Computed values

[r²SCAN] orthorhombic K2AgCuO4 [Amm2]: ρ = 3.59 g/cm³, E_coh = 3.44 eV per atom
[PBE] monoclinic Hf5Sn2S12 [C2/m]: ρ = 4.97 g/cm³, formation energy with respect to competing phases = 41 meV per atom, E_coh = 5.26 eV per atom
[r²SCAN] KAcF4 [P4/mmm]: ρ = 5.17 g/cm³, formation energy with respect to competing phases = 18 meV per atom, E_coh = 5.35 eV per atom
[r²SCAN] tetragonal Mn6Fe3Ga [I41md]: ρ = 7.00 g/cm³, formation energy with respect to competing phases = 47 meV per atom, E_coh = 3.64 eV per atom, density of states at the Fermi level = 0.59 per eV per atom
[r²SCAN] orthorhombic MnFe2SiN4 [Pmn21]: ρ = 4.74 g/cm³, formation energy with respect to competing phases = 32 meV per atom, E_coh = 5.10 eV per atom
[PBE] monoclinic Tl2WO4 [C2/m]: ρ = 7.15 g/cm³, formation energy with respect to competing phases = 5 meV per atom, E_coh = 5.21 eV per atom; vs lab value: Tl2WO4 (hexagonal): density 7.854 g/cm³
[r2SCAN+U] Ruddlesden–Popper K2NiF4: ρ = 3.37 g/cm³, formation energy with respect to competing phases = -7 meV per atom
[r2SCAN+U] Rb2MnBr4 [P4/mmm]: ρ = 3.28 g/cm³, formation energy with respect to competing phases = 96 meV per atom
[r2SCAN+U] tetragonal KU2O6 [P4/nmm]: ρ = 6.68 g/cm³, formation energy with respect to competing phases = 33 meV per atom
[r²SCAN] cubic Pb2MgWO6 [Fm-3m]: ρ = 9.42 g/cm³, formation energy with respect to competing phases = 16 meV per atom, E_coh = 5.32 eV per atom; vs lab value: Pb2MgWO6 (C2221): density 9190 kg/m³
[r2SCAN+D4] orthorhombic GeH3Cl [Cmc21]: ρ = 2.29 g/cm³, formation energy with respect to competing phases = 46 meV per atom
[r2SCAN+U] Co2CrAsO6 [R3]: ρ = 5.69 g/cm³
[r²SCAN] orthorhombic K2PdAs2 [Cmcm]: ρ = 4.15 g/cm³, E_coh = 2.75 eV per atom, density of states at the Fermi level = 0.647 per eV per atom
[r2SCAN+U] orthorhombic BeMnF4 [Cmcm]: ρ = 3.26 g/cm³, formation energy with respect to competing phases = 22 meV per atom
[r²SCAN] orthorhombic U3Mn2FeGe3 [Imm2]: ρ = 10.34 g/cm³, formation energy with respect to competing phases = 67 meV per atom, E_coh = 4.63 eV per atom, density of states at the Fermi level = 0.81 per eV per atom
[r²SCAN] Lu6Ni16Si7 [Fm-3m]: ρ = 9.46 g/cm³, formation energy with respect to competing phases = -13 meV per atom, E_coh = 5.31 eV per atom, density of states at the Fermi level = 0.62 per eV per atom